{"compound": "MnP-type NiSi", "space_group": "Pnma, #62", "system": "(100) slab, thickness t = 10.3 Å", "method": "DFT-LDA", "density of states within about 0.2 eV of the Fermi energy [states/eV per atom]": 0.412}
{"compound": "Cr2TiS4", "space_group": "C2/m", "method": "r2SCAN+rVV10", "density of states within about 0.2 eV of the Fermi energy [states/eV per atom]": 0.410, "near-E_F spin polarization [%]": 41.12, "largest atomic spin magnetic moment [μ_B]": 2.678}
{"compound": "hexagonal Na₄CaCS", "space_group": "P6̄m2, #187", "system": "substitutional P on the S site (P_S), 1 out of 4", "method": "DFT-LDA", "remark": "doubtful: it includes the strain energy of another functional's geometry", "substitutional energy [eV]": 2.72}
{"compound": "monoclinic PdTa₂S₃Se₃", "space_group": "Cm, #8", "system": "2D sheet, number of layers: 1", "method": "r2SCAN meta-GGA", "remark": "doubtful: it includes the strain energy of another functional's geometry", "enthalpy of formation [eV atom⁻¹]": -0.88}